First-principles data

WSi [P-6m2] was studied in DFT (PBEsol), where its resistivity ρ at 300 K equals 14.1 μΩ cm.